Simulation summary

GaIn2P2As (space group Immm, orthorhombic), at a pressure of 20 GPa | DFT (r2SCAN) | distance from In to its farthest first-shell neighbor: 2.672 Å | ΔV/V0: -15.16 %
InCuNi2 (space group P4/mmm, tetragonal) | DFT (r2SCAN) | volume per atom: 13.0 Å³/atom